First-principles data

* Nb₂ScSi₂ (1 0 0) surface (space group P4/mbm, #127), 13.7 Å thick: DFT (PBEsol) surface formation energy 2.78 J/m²
* Fe8Ir (space group I4/mmm), (100) surface, 8.5 Å film: vdW-DF-C09 work function 3.59 eV
* FeCu2Pt2Pd4 (space group Imm2): SevenNet-0 (machine-learned potential) bulk modulus B 144 GPa
* ZrMgN₂ (1 1 0) surface (space group I4₁/amd, #141), 4.7 Å thick: HSE06 hybrid DFT VBM depth below vacuum 4.07 eV
* InPd₂U₂ (1 0 0) surface (space group P4/mbm, #127), 3.7 Å thick: r2SCAN meta-GGA average DOS within approximately ±0.2 eV of the Fermi level 1.314 states/eV per atom, spin polarisation of the electronic states near the Fermi level 30.19 %, maximum atom-resolved spin moment 2.789 Bohr magnetons
* Pb₈S₂TeSe₅ (space group I4/mmm, #139): GFN1-xTB (tight binding) frequency of the highest optical mode at Γ in the computed cell 257.6 cm-1, energy relative to the composition-weighted average of Pb₄STe₃ and Pb₄SSe₃ in their P4/mmm forms 6.395 meV per atom
* AgYSi (0 1 0) surface (space group Pnma, #62), 8.3 Å thick: WC average DOS within approximately ±0.2 eV of the Fermi level 0.356 states/eV per atom
* YLa₂MgO (space group P4/mmm, #123), neutral yttrium-on-lanthanum antisite defect (Y_La), calculated in a cell of 30 atoms: DFT (PBEsol) average DOS within approximately ±0.4 eV of the Fermi level 0.821 states/eV per atom
* rhombohedral barium bismuthate, strontium incorporated on the bismuth sublattice (Sr_Bi) (site 2 of 2), substitution level 1/8: r2SCAN meta-GGA ΔE_sub -3.27 eV
* AlV₃Zr₂ (space group R3̄m, #166): r2SCAN+SOC formation energy -0.12 eV per atom
* TaHfSe (space group P4/nmm, #129), two-dimensional (2D) nanosheet, 3 layers thick: r2SCAN+D3(BJ) mean nearest-neighbour distance 2.743 angstrom, separation of the outermost nuclei along the surface normal 26.71 angstrom, average interlayer spacing 9.773 angstrom
* ordered WSe₀.₅Te₁.₅ (space group P2₁/m, #11), two-dimensional (2D) nanosheet, 1 ML: rev-vdW-DF2 (remark: doubtful) electron affinity (EA) 3.92 eV
* V₃Ti₃Zr₂N₄ (space group Pm, #6), boron incorporated on the nitrogen sublattice (B_N) (next to 2 Ti and 4 V), substitution level 1/8: HSE06 hybrid DFT average DOS within approximately ±0.4 eV of the Fermi level 0.384 states/eV per atom
* Mo₂W₃Ge₂Si₈ (space group C2/m, #12): HSE06 hybrid DFT average DOS within approximately ±0.4 eV of the Fermi level 0.072 states/eV per atom
* Co3Ni5Ge8 (space group Pm), Sb substituting for Ge (site 2 of 8), 1 in 16: r2SCAN meta-GGA ΔE_sub 0.38 eV
* CuTeSe (0 0 1) surface (space group P2₁3, #198), 12.6 Å thick: BLYP (remark: doubtful: it includes the strain energy of another functional's geometry) surface formation energy -0.08 J/m²
* AlLiP₂S₆, lead incorporated on the phosphorus sublattice (Pb_P) in a sheet, substitution level 1/8: optB88-vdW VBM depth below vacuum 6.13 eV
* Mo₂W₃Ta₂, thin film exposing the (101̄1) face, with a thickness of about 11 Å, orientation given in the ordered crystal's own axes: DFT (PBEsol) lattice constant a 4.487 angstrom, lattice constant b 13.12 angstrom, mean nearest-neighbour distance 2.643 angstrom, separation of the outermost nuclei along the surface normal 10.43 angstrom
* indium bismuthide (InBi), thin film exposing the (010) face, thickness ≈ 8 Å, indices referred to the ordered cell, Tl substituted for the outermost In: r2SCAN meta-GGA (remark: doubtful) average DOS within approximately ±0.2 eV of the Fermi level 0.553 states/eV per atom
* PdAg₅Sc₂In₄ (space group I4mm, #107): MACE-MPA-0 (machine-learned potential) (remark: doubtful: it relaxed to a cell whose proportions differ from the given one's by over 8%) formation energy -0.23 eV per atom
* MoLuRa₂O₆ (space group Fm3̄m, #225), neutral lutetium vacancy defect (Vac_Lu), 40 atoms per supercell, pure elements as reference: DFT (PBEsol) formation enthalpy 5.09 eV
* IrAsTe (0 0 1) surface (space group P2₁3, #198), 12.3 Å thick: BLYP VBM depth below vacuum 4.49 eV
* ordered Hg₀.₂Zn₀.₈Te (1 0 0) surface (space group I4̄m2, #119), 6.5 Å thick: HSEsol VBM depth below vacuum 5.57 eV
* LiPoO2Br (space group P21/m), (001) surface, 7.2 Å film: DFT (PBEsol) electron affinity (EA) 4.13 eV